DFT results

Calculations on B2 Hf2 Tc1 (P4/mbm) with DFT-r2SCAN yield a calculated bandgap energy of 0.00 eV.
Calculations on Ga2 O5 Sr2 (Pbca) with DFT-HSE06 yield a calculated bandgap energy of 4.82 eV.
Calculations on Be1 Te2 Zn1 (P$\bar{4}$m2) with DFT-HSE06 yield a calculated bandgap energy of 2.37 eV.
With DFT-HSE06, we obtain for LaAc3Al4O12 (P4/mmm) a calculated bandgap energy of 5.42 eV.
With DFT-HSE06, we obtain for MgAl3SiP5 (C2221) a calculated bandgap energy of 2.18 eV.
With DFT-r2SCAN, we obtain for SrSnN2 (P212121) a calculated bandgap energy of 1.72 eV.
With DFT-HSE06, we obtain for Cd1 Ru4 Sn1 Ta2 (P4/mmm) a calculated bandgap energy of 0.19 eV.
Calculations on ordered PtSnTe$_{0.5}$S$_{0.5}$ (P2$_{1}$) with DFT-HSE06 yield a calculated bandgap energy of 0.41 eV.
With evGW0, we obtain for Ga2 Mg2 S4 Se1 (P$\bar{3}$m1) a calculated bandgap energy of 2.21 eV.
With DFT-HSE06, we obtain for Ba2 I1 P1 (R$\bar{3}$m) a calculated bandgap energy of 1.91 eV.
Calculations on Li3CdZn2In3As3P3 (Pmm2) with DD-r2SCANH with spin-orbit coupling yield a calculated bandgap energy of 0.97 eV.
With DFT-HSE06, we obtain for Al1 La1 O1 Si1 (P4/nmm) a calculated bandgap energy of 0.00 eV.